Computed values

## loss of one O atom from adsorbed MoO2I2 to the Mo(321) surface, leaving MoOI2* and O*, at a CO precoverage of 7.2 per nm², 1.11 nm² of surface per periodic cell
harmonic transition-state theory on r²SCAN+rVV10//rev-vdW-DF2 results
remark: the same calculation in rev-vdW-DF2 missed its lab check on clean surfaces' barriers; the layer rearranges into a higher form than its reference, and a lower one may exist; it may split as it lands; the saddle has no imaginary mode on a rigid slab; the surface itself rearranges; may be too fast, as any rise to the separated fragments isn't counted
log10 of the forward rate constant in s⁻¹ (200 °C): 10.1
log10 of the forward rate constant in s⁻¹ (300 °C): 10.5
log10 of the forward rate constant in s⁻¹ (400 °C): 10.8

## reaction Ru(cyclo[CCHCHCHCHCH])(tmm)* → Ru(tmm)* + cyclo[CCHCHCHCHCH]* on Ru(0001), tmm: trimethylenemethane
harmonic transition-state theory on rev-vdW-DF2 results
remark: this method missed its lab check on barriers; an adsorbate's ring lies on the surface, and has nearly left its metal
log10 of the forward rate constant in s⁻¹ (200 °C): 4.1
log10 of the forward rate constant in s⁻¹ (300 °C): 5.7
log10 of the forward rate constant in s⁻¹ (400 °C): 6.8

## CHC(O)O(ads) → CHCO(ads) + O(ads) on the Ir(100) surface
harmonic transition-state theory on rev-vdW-DF2 results
remark: this method missed its lab check on barriers; no saddle was found on the path
log10 of the forward rate constant in s⁻¹ (200 °C): 8.6
log10 of the forward rate constant in s⁻¹ (300 °C): 9.7
log10 of the forward rate constant in s⁻¹ (400 °C): 10.5
log10 of the backward rate constant in s⁻¹ (300 °C, per site at unit coverages): 9.3

## decomposition of adsorbed C2H5 to adsorbed CH3 and adsorbed CH2 on the Rh(100) surface
harmonic transition-state theory on optB88-vdW//rev-vdW-DF2 results
remark: the same calculation in rev-vdW-DF2 missed its lab check on barriers
log10 of the forward rate constant in s⁻¹ (200 °C): 2.7
log10 of the forward rate constant in s⁻¹ (300 °C): 4.5
log10 of the forward rate constant in s⁻¹ (400 °C): 5.8
log10 of the backward rate constant in s⁻¹ (300 °C, per site at unit coverages): 4.3